Within r2SCAN meta-GGA, LaMg3P3 in P63/mmc is found to have an E_above_hull of 19 meV/atom, a cohesive energy E_c of 3.84 eV atom⁻¹ and a volumetric mass density of 3.07 g/cm^3.
P-type conduction in C₂H₁₈N₈O₈P₂ in P1̄, triclinic was studied in r2SCAN+SOC, where its thermopower S with 1e+18 carriers/cm³ at 900 K equals 748 uV/K, its thermopower S with 1e+19 carriers/cm³ at 900 K equals 550 uV/K, its thermopower S with 1e+20 carriers/cm³ at 900 K equals 351 uV/K and its thermopower S with 1e+21 carriers/cm³ at 900 K equals 148 uV/K.
ZrVSi2O7 in C2 (at 600 K) was studied in r2SCAN+U, where its cubic anharmonic force as a percentage of the harmonic force at classical thermal displacements equals 20, its percentage contribution of four-phonon processes to the scattering of heat-carrying phonons equals 23 and its percentage of lattice thermal conductivity from wave-like tunnelling equals 17.
AsP₂Sb in Cm, monoclinic (for T = 600 K) was studied in r2SCAN+rVV10, where its median MFP of heat-carrying phonons equals 28 nm, its median phonon group velocity (heat-carrying modes) equals 2.2 km s⁻¹ and its median τ_ph (heat carriers) equals 11 ps.
Within r2SCAN meta-GGA, CaGa in Cmcm, orthorhombic is found to have a calcium phonon band centre of 152 cm-1 and a gallium phonon band centre of 118 cm-1.
Ba₃O₄P₂Se₄ in P1̄, triclinic was studied in r2SCAN meta-GGA, where its one-dimensional rms displacement of Ba atoms at 0 K equals 0.043 angstrom, its one-dimensional rms displacement of P atoms at 0 K equals 0.046 angstrom, its one-dimensional rms displacement of O atoms at 0 K equals 0.064 angstrom and its one-dimensional rms displacement of Se atoms at 0 K equals 0.051 angstrom.
IrO₇P₂ in P1̄, triclinic (for T = 300 K) was studied in r2SCAN meta-GGA, where its single-grain lattice thermal conductivity κ_l (a axis, 100 nm grain) equals 5.5 W m-1 K-1, its b-axis lattice thermal conductivity of a single 100 nm grain equals 4.3 W m-1 K-1 and its intragranular κ_lat along the c axis (grain size 100 nm) equals 4.2 W m-1 K-1.
Within HSE06+SOC, As₃Mg₂Sr₂ in C2/m, monoclinic is found to have a Seebeck coefficient S (undoped, DOS scattering, 600 K) of 66 uV/K and a Seebeck coefficient S (undoped, DOS scattering, 900 K) of 82 uV/K.
Cd₂OS in Cmc2₁, orthorhombic was studied in r2SCAN meta-GGA, where its optical dielectric constant equals 6.38, its lattice contribution to the static dielectric constant equals 7.11, its optical index n equals 2.53, its birefringence Δn equals 0.103, its normal-incidence reflectivity from ε_∞ equals 0.187 and its high-frequency polarizability α_∞ equals 11.6 Å³ per formula unit.
CaCuO₂ in Cmcm, orthorhombic (for T = 600 K) was studied in r2SCAN meta-GGA, where its single-grain lattice thermal conductivity κ_l (a axis, 100 nm grain) equals 2.3 W m-1 K-1, its b-axis lattice thermal conductivity of a single 100 nm grain equals 2.8 W m-1 K-1 and its intragranular κ_lat along the c axis (grain size 100 nm) equals 4.3 W m-1 K-1.
Within HSE06+SOC, electrons in GeSi7O16 in P3121 is found to have a thermopower S with 1e+18 carriers/cm³ at 600 K of -503 uV/K, a thermopower S with 1e+19 carriers/cm³ at 600 K of -308 uV/K and a thermopower S with 1e+20 carriers/cm³ at 600 K of -135 uV/K.
AlAuTe in C2/m, monoclinic was studied in HSE06+SOC, where its intrinsic carrier concentration at 300 K equals 2e+20 cm^-3, its intrinsic carrier concentration at 600 K equals 2.2e+20 cm^-3 and its intrinsic carrier concentration at 900 K equals 2.6e+20 cm^-3.